Calculated properties

r²SCAN+rVV10 gives the band of the rock of CH2 bonded to C and three Ru (2 modes per cell) at the reacting site after the step ZnEt* → Zn* + Et* (earlier: ZnEt2 dissociates at its bond to Et) on pristine Ru(0001) (1.0 nm² surface cell) (remark: such values missed their lab check in r2SCAN+rVV10; the product may have lower forms) a harmonic wavenumber (intensity-weighted mean) of 615 cm-1 and a harmonic wavenumber with D in place of H of 462 cm-1.
r²SCAN+rVV10 gives the band of the N-C stretch of CH2 bonded to C and N (mixed with the C-C stretch of CH3 bonded to C; the lower in wavenumber of 2 such; one mode per cell) at the reacting site after the step O-H* + Hf(NEtMe)4 → O-Hf(NEtMe)3* + HNEtMe on Si(100)-(2×1) surface made up of H–Si–Si–OH dimers with all OH groups on one side of the row (1.2 nm² surface cell) (remark: the product may have lower forms) a harmonic wavenumber of 882 cm-1 and a harmonic wavenumber with D in place of H of 729 cm-1.
r²SCAN+rVV10 predicts that the band of the Si-O stretch of OH bonded to Si (3 modes per cell) at the reacting site before the step O-H* + HfCl4 → O-HfCl3* + HCl on (0001) face of beta-Si$_3$N$_4$ carrying 6.0 OH sites and 6.0 NH sites per nm² (1.5 nm² surface cell) (remark: such values missed their lab check in r2SCAN+rVV10) has a harmonic wavenumber (intensity-weighted mean) of 911 cm-1 and a harmonic wavenumber with D in place of H of 897 cm-1.
r2SCAN predicts that a defect pair of B replacing In and interstitial H (B$_{\mathrm{In}}$–H$_{\mathrm{i}}$) in zinc-blende InP (space group No. 216) (charge -1, C3v symmetry, local vibrational mode: the 4th highest of 7 found about its light atoms) (remark: the defect has a further local mode, which wasn't calculated) has a harmonic wavenumber of 415 cm-1, a harmonic wavenumber (D in place of the defect's H) of 405 cm-1 and a harmonic wavenumber (¹⁰B in place of ¹¹B at the defect's B) of 429 cm-1.
rev-vdW-DF2 predicts that the band of the Si-O stretch of OH bonded to Si (2 modes per cell) at the reacting site after the step Hf-O-H* + GaMe3 → Hf-O-GaMe2* + CH4 (earlier: HfCl4 binds at O-H and loses Cl as HCl, then H2O replaces the grafted group's Cl with OH, releasing HCl (three times)) on α-cristobalite SiO2(101) with 4.9 single silanols per nm² (1.6 nm² cell) (remark: such values missed their lab check in r2SCAN+rVV10; the product may have lower forms) has a harmonic wavenumber (intensity-weighted mean) of 918 cm-1.
RPBE at r²SCAN's lattice predicts that a defect pair of O replacing F and a F self-interstitial (O$_{\mathrm{F}}$–F$_{\mathrm{i}}$) in fluorite CaF$_2$ (charge -1, C3v symmetry, local vibrational mode: the highest of 3, shared by the defect's O and F) has a harmonic wavenumber of 477 cm-1.
PBEsol predicts that the band of the Al-O stretch of OH bonded to Al and In (mixed with the Al-O stretch of O bonded to Al and two Zn; one mode per cell) at the reacting site after the step O-H* + O-AlCl2* → (O)2AlCl* + HCl (earlier: AlCl3 monomer binds at O-H and loses Cl as HCl) on a-InGaZnO$_4$ with 6.9 surface OH sites per nm² (1.2 nm² surface cell) (remark: such values missed their lab check in r2SCAN+rVV10; one small patch, and a learned potential made the glass; other bonds also changed, which the equation doesn't show; the product may have lower forms) has a harmonic wavenumber of 688 cm-1.
rev-vdW-DF2 gives the band of the twist of NH2 bonded to two Hf (mixed with the wag of NH2 bonded to two Hf; one mode per cell) at the reacting site after the step N-H* + HfCl4 → N-HfCl3* + HCl on aminated monoclinic HfO$_2$(001) covered with bridging NH$_2$ (3.8 per nm²) and bridging OH (3.8 per nm²) (1.1 nm² surface cell) (remark: such values missed their lab check in r2SCAN+rVV10; the product may have lower forms) a harmonic wavenumber of 684 cm-1.
PBEsol gives the band of the bend of OH bonded to two Al (the highest in wavenumber of 4 such; one mode per cell) at the reacting site after the step O-H* + HfCl4 → O-HfCl3* + HCl on a-Al$_2$O$_3$ with 7.2 surface OH sites per nm² (1.1 nm² surface cell) (remark: such values missed their lab check in r2SCAN+rVV10; one small patch, and a learned potential made the glass; other bonds also changed, which the equation doesn't show; the product may have lower forms) a harmonic wavenumber of 1329 cm-1.
HSE06 at r²SCAN's lattice gives B on Mg's site next to Ga on Mg's site in MgO (space group Fm-3m) (charge +2, Cs symmetry, local vibrational mode: the 3rd highest of 4, mostly of atoms other than the defect's B) (remark: its lab check passed, but had no case like this) a harmonic wavenumber of 879 cm-1.
rev-vdW-DF2 gives the band of the Hf-O stretch of OH bonded to Hf and two La (mixed with the skeletal bend at La bonded to eight O; bend of OH bonded to three La; one mode per cell) at the reacting site before the step O-H* + O-HfCl3* → (O)2HfCl2* + HCl (earlier: HfCl4 binds at O-H and loses Cl as HCl) on hydroxylated hexagonal La2O3(0001), with 10.0 OH per nm² (1.2 nm² cell) (remark: such values missed their lab check in r2SCAN+rVV10; one of several forms of this termination) a harmonic wavenumber of 460 cm-1.
r²SCAN+rVV10 gives the band of the W-F stretch of F bonded to W (one mode per cell) at the reacting site after the step WF6 → WF5* + F* on pristine Mo(110) (1.1 nm² surface cell) (remark: such values missed their lab check in r2SCAN+rVV10; the product may have lower forms) a harmonic wavenumber of 620 cm-1.
rev-vdW-DF2 predicts that the band of the antisymmetric Si-C stretch of CH3 bonded to Si (mixed with the rock of CH3 bonded to Si; one mode per cell) at the reacting site after the step SiMe3(NMe2) → SiMe3* + NMe2* on bare Ag(111) (1.2 nm² cell) (remark: such values missed their lab check in r2SCAN+rVV10; the product may have lower forms) has a harmonic wavenumber of 652 cm-1.
PBEsol gives the band of the S-H stretch of weakly hydrogen-bonded SH2 bonded to Zn (the lower in wavenumber of 2 such; one mode per cell) at the reacting site before the step S-H* + HfCl4 → S-HfCl3* + HCl on zinc-blende ZnS(110) with 1 ML of H$_2$S (one per surface Zn), one-third dissociated into SH and H (1.2 nm² surface cell) a harmonic wavenumber of 2131 cm-1.
RPBE at r²SCAN's lattice predicts that a defect pair of B replacing Si and Sc replacing Si (BSi–ScSi) in 4H-SiC (4H polytype, charge -1, Cs symmetry, local vibrational mode: the 2nd highest of 4, mostly of atoms other than the defect's B, in a phonon gap) (remark: its lab check passed, but had no case like this) has a harmonic wavenumber of 691 cm-1.
PBEsol predicts that the band of the symmetric Ir-O stretch of O bonded to three Ir (one mode per cell) at the reacting site after the step OH* → O* + H* (earlier: OH is adsorbed alone) on bare Ir(111) (1.0 nm² cell) (remark: such values missed their lab check in r2SCAN+rVV10; the product may have lower forms) has a harmonic wavenumber of 532 cm-1.
rev-vdW-DF2 gives the band of the O-H stretch of weakly hydrogen-bonded OH bonded to Al (one mode per cell) at the reacting site after the step O-H* + Hf(NMe2)4 → O-Hf(NMe2)3* + HNMe2 on (10$\bar{1}$0) face of AlN whose topmost Al atoms each carry one OH and whose topmost N atoms each carry one H (0.9 nm² surface cell) (remark: the product may have lower forms) a harmonic wavenumber of 3679 cm-1.
r²SCAN+rVV10 predicts that a gain peak (mostly the O-H stretch of OH bonded to Si) in the infrared difference spectrum (after less before, reacting groups only, field normal to the surface, 20 cm-1 line width) of the step O-H* + Hf(NMe2)4 → O-Hf(NMe2)3* + HNMe2 on Si$_{0.5}$Ge$_{0.5}$(100) with every dimer's Si capped by OH and its Ge by H, the OH groups on alternate sides of the row (1.2 nm² surface cell) (remark: one random arrangement of the alloy; the product may have lower forms) has a harmonic wavenumber of 3783 cm-1.
PBEsol at r²SCAN's lattice predicts that a defect pair of Al replacing Zn and the Te vacancy (AlZn–VTe) in cubic ZnTe (charge +1, Cs symmetry, local vibrational mode: the highest of 4) (remark: the structure may be metastable in r2SCAN) has a harmonic wavenumber (64-site cell, one k-point) of 266 cm-1.
RPBE at r²SCAN's lattice gives a defect pair of Be replacing Ga and the As vacancy (BeGa–VAs) in CuAu-I ordered GaInAs$_2$ (In and Ga in alternate (001) planes (the real alloy is mostly random), charge +2, Cs symmetry, local vibrational mode: the 3rd highest of 3) a harmonic wavenumber (64-site cell, one k-point) of 274 cm-1.
RPBE at r²SCAN's lattice gives a defect pair of B replacing Ga and a N self-interstitial (B$_{\mathrm{Ga}}$–N$_{\mathrm{i}}$) in α-GaN (charge +2, Cs symmetry, local vibrational mode: the highest of 11, shared by the defect's B and N) a harmonic wavenumber of 1331 cm-1.
RPBE predicts that a defect pair of N replacing S and Se replacing S (NS–SeS) in 2H-MoS$_2$ (space group No. 194) (2H polytype, at the measured lattice, charge 0, C1 symmetry, local vibrational mode: the highest of 4) has a harmonic wavenumber of 578 cm-1.
r2SCAN predicts that Al replacing Y (AlY) in bixbyite Y$_2$O$_3$ (charge -1, C1 but nearly C2 symmetry, further mode above the host's phonon bands: the only one, largest on an O with 3 Y as neighbours) has a harmonic wavenumber of 648 cm-1.
PBEsol at r²SCAN's lattice predicts that F on O's site next to interstitial H in rhombohedral LaAlO3 (space group R-3c) (charge 0, C1 symmetry, local vibrational mode: the highest of 3) has a harmonic wavenumber (80-site cell, one k-point) of 1473 cm-1.